La12Rh2Ir5 in C2/m | DFT (r2SCAN) | number of electrons in occupied 5d states per Ir atom: 8.0 | E_F-referenced center of mass of the occupied Ir 5d partial DOS: -2.62 eV
Ag2Zn3 in Immm, No. 71 | DFT (r2SCAN) | number of electrons in occupied 4d states per Ag atom: 9.9 | E_F-referenced center of mass of the occupied Ag 4d partial DOS: -5.25 eV | number of electrons in occupied 3d states per Zn atom: 10 | E_F-referenced center of mass of the occupied Zn 3d partial DOS: -7.79 eV
C6H5OF in P21 | r2SCAN+rVV10 | number of electrons in occupied 2p states per F atom: 5.3 | centroid of the occupied F 2p PDOS (E_VBM = 0): -5.79 eV
Nb3SBr6Cl in P3m1, No. 156 | r2SCAN+rVV10 | number of electrons in occupied 4d states per Nb atom: 4.0 | centroid of the occupied Nb 4d PDOS (E_VBM = 0): -2.55 eV | number of electrons in occupied 3p states per S atom: 4.3 | centroid of the occupied S 3p PDOS (E_VBM = 0): -3.14 eV | number of electrons in occupied 4p states per Br atom: 5.2 | centroid of the occupied Br 4p PDOS (E_VBM = 0): -3.50 eV
C5H6O2S3Se in P2_1/c, No. 14 | r2SCAN+rVV10 | number of electrons in occupied 2p states per C atom: 2.8 | centroid of the occupied C 2p PDOS (E_VBM = 0): -5.82 eV | number of electrons in occupied 1s states per H atom: 0.6 | centroid of the occupied H 1s PDOS (E_VBM = 0): -6.40 eV | number of electrons in occupied 2p states per O atom: 4.8 | centroid of the occupied O 2p PDOS (E_VBM = 0): -4.04 eV
Rb3Pu2HfTe6 in C2/m | r2SCAN+rVV10 | number of electrons in occupied 4p states per Rb atom: 6.0 | E_F-referenced center of mass of the occupied Rb 4p partial DOS: -12.64 eV | number of electrons in occupied 6d states per Pu atom: 1.9 | number of electrons in occupied 5f states per Pu atom: 5.6 | E_F-referenced center of mass of the occupied Pu 5f partial DOS: -0.91 eV | number of electrons in occupied 5d states per Hf atom: 2.7
Er(IO3)3 in P2_1/c, No. 14 | DFT (r2SCAN) | number of electrons in occupied 5d states per Er atom: 1.2 | centroid of the occupied Er 5d PDOS (E_VBM = 0): -3.20 eV | number of electrons in occupied 5p states per I atom: 2.2 | centroid of the occupied I 5p PDOS (E_VBM = 0): -4.90 eV | number of electrons in occupied 2p states per O atom: 4.9 | centroid of the occupied O 2p PDOS (E_VBM = 0): -2.13 eV
Ti4RhGa3 in P4/mmm | DFT (r2SCAN) | number of electrons in occupied 4p states per Ga atom: 2.4 | E_F-referenced center of mass of the occupied Ga 4p partial DOS: -3.27 eV
RbTlHfS3 in P2_1/m, No. 11 | r2SCAN+rVV10 | number of electrons in occupied 4p states per Rb atom: 6.0 | centroid of the occupied Rb 4p PDOS (E_VBM = 0): -10.83 eV | number of electrons in occupied 6s states per Tl atom: 1.8 | centroid of the occupied Tl 6s PDOS (E_VBM = 0): -4.30 eV | number of electrons in occupied 6p states per Tl atom: 1.1 | number of electrons in occupied 5d states per Hf atom: 2.6
Mn3Ga2Cl8 in C2/m | r2SCAN+U+rVV10 | number of electrons in occupied 3d states per Mn atom: 5.2 | centroid of the occupied Mn 3d PDOS (E_VBM = 0): -3.21 eV | number of electrons in occupied 4s states per Ga atom: 2.0 | centroid of the occupied Ga 4s PDOS (E_VBM = 0): -2.58 eV | number of electrons in occupied 4p states per Ga atom: 0.8 | number of electrons in occupied 3p states per Cl atom: 5.6
KCeSiS4 in P21 | r2SCAN+rVV10 | number of electrons in occupied 3p states per S atom: 4.7 | centroid of the occupied S 3p PDOS (E_VBM = 0): -3.28 eV
Ca2Zn3AlGe4 in P-4m2 | DFT (r2SCAN) | number of electrons in occupied 4p states per Ge atom: 3.7 | E_F-referenced center of mass of the occupied Ge 4p partial DOS: -3.44 eV